{"compound": "(100)-oriented HoNiCu4 surface", "space_group": "Cmmm, no. 65", "system": "ISPIN = 1", "method": "r2SCAN meta-GGA", "surface energy [J/m2]": 1.68}
{"compound": "ZnZrN2", "space_group": "Pna21", "system": "(110) surface", "method": "r2SCAN meta-GGA", "remark": "may be polar", "surface energy [J/m2]": 1.68}